According to r²SCAN, T2-MgAl2C2 in P-3m1 has a computed band gap of 2.12 eV.
At the r2SCAN+rVV10 level, GdBiS3 in Pnma shows a density of 6.56 g/cm³ and a cohesive energy of 4.58 eV/atom.
At the an optimally tuned hybrid with spin-orbit coupling level, CuNbO3 in C2, monoclinic shows a computed band gap of 2.80 eV. In the lab, CuNbO3 (phase not stated) shows a band gap of 2.0 eV (approximate).
According to r2SCAN+rVV10, PdAg7 in Fm-3m, cubic has a bulk modulus of 122 GPa.
At the r²SCAN level, La3GaOS5 in Pnma, orthorhombic shows a density of 5.00 g/cm³, an energy above competing phases of -10 meV/atom and a cohesive energy of 5.58 eV/atom.
At the r²SCAN level, the (211) surface of ScNi2 in Fd-3m (no spin) shows a surface energy of 2.10 J/m².
According to r²SCAN, RbAgZrS3 in Cmcm, orthorhombic has a shear modulus of 24 GPa and a Young's modulus of 60 GPa.
At the r²SCAN level, LaNiB3O7 in Cmme, orthorhombic shows a formation energy of -2.71 eV per atom.
According to the study of doping limits (r2SCAN+rVV10, against HSE06's band edges), Cu2In2TeS3 in C2, monoclinic has a n-type doping limit below the conduction-band bottom of -0.09 eV and a p-type doping limit above the valence-band top of -0.15 eV.
According to r²SCAN, a (201)-oriented surface of Hf2NbGe2 in P4/mbm, tetragonal has a surface energy of 2.03 J/m².
According to r²SCAN, Sc11Ga20TcO48 in P1, triclinic has a formation energy of -2.60 eV per atom.
According to r2SCAN+rVV10, MgGa2GeN4 in Pmn21 has a formation energy of -0.74 eV per atom.
At the r²SCAN level, the He interstitial (He_i) in Ta3Al2N in P4132, cubic shows a binding energy of one added He atom of -4.30 eV, a volume that one added He atom takes up of 5.8 Å³ and a change of the cell's net moment with one He atom added of 0.00 μB.
According to r2SCAN+rVV10, a (010)-oriented surface of Ca3Ga2N4 in C2/c, monoclinic has a semilocal ionisation energy of 3.65 eV and a semilocal electron affinity of 1.08 eV.
According to r²SCAN, Sr2Au3Si in Pmm2 has a bulk modulus of 60 GPa.
According to r²SCAN, CaRh3Si2 in Imma, orthorhombic has a formation energy of -0.99 eV per atom.
According to r²SCAN, Lu2CoAl4Ge2 in I4/mmm, tetragonal has a computed band gap of 0.00 eV.
According to r2SCAN+rVV10, Cd2ZnS3 in Imm2 has a volume of 23.0 Å³ per atom.
At the r²SCAN level, SrNiAl4 in Pmma, orthorhombic shows a formation energy of -0.42 eV per atom.
At the r²SCAN level, the (100) surface of Pr3Si2 in P4/mbm shows a work function of 2.77 eV.
According to r2SCANh, YIn24Al7N32 in P1 has a magnetic moment of 0.00 μB per atom.
At the r²SCAN level, a (310)-oriented surface of Ta4MoC4 in I4/m, tetragonal shows a work function of 3.69 eV.
At the r²SCAN level, ScMg2Cu in Cmcm, orthorhombic shows a formation energy of -0.11 eV per atom.
At the r2SCAN+rVV10 level, Mg6Se5S in C2/m, monoclinic shows a magnetic moment of 0.00 μB per atom.